Calculated properties

TaNb2Ge6 [C222, orthorhombic]; PBEsol; elastic Debye temperature: 465.0 K
Ti2HgBr4 [C2/m, monoclinic]; r2SCAN; elastic Debye temperature: 144.3 K